DFT results

Formula  Symmetry  Case  Method  Remark  Result
ordered In₀.₅Al₀.₅P  No. 115  Cd substitutional on In (Cd_In)  DFT (r2SCAN)  -  distance from the Cd atom to its nearest neighbour, P (charge 0) 2.53 Å; displacement of the Cd atom from the lattice site (charge 0) 0.05 Å; distance from the Cd atom to its nearest neighbour, P (charge -1) 2.55 Å; displacement of the Cd atom from the lattice site (charge -1) 0.01 Å
ordered Ga₀.₇₅Al₀.₂₅P  No. 215  Cd substitutional on Al (Cd_Al), alloy with an ordered atomic arrangement  DD-RSH-CAM  this charge state isn't settled  distance from the Cd atom to its nearest neighbour, P (charge +1) 2.48 Å; displacement of the Cd atom from the lattice site (charge +1) 0.05 Å; distance from the Cd atom to its nearest neighbour, P (charge 0) 2.49 Å; displacement of the Cd atom from the lattice site (charge 0) 0.04 Å; distance from the Cd atom to its nearest neighbour, P (charge -1) 2.50 Å; displacement of the Cd atom from the lattice site (charge -1) 0.00 Å